At the LAK on r2SCAN geometries level, an O atom (bonded to 1 Ga and 2 Zn at 1.81 to 1.93 Å) in low-density a-InGaZnO4 (ρ = 5.53 g/cm³) (quenched, defect-free, sample ID 8) (remark: such values missed their lab check; a learned potential made the glass) shows an oxygen-17 quadrupolar coupling C_Q of 4.00 MHz.